Computed values

Formula & Space group & Case & Functional & E_surf [J/m2] \\
\hline
MgCd₂SeTe₂ & #156 & (112̄0) facet, 6.7 Å slab & DFT (PBEsol) & 0.3 \\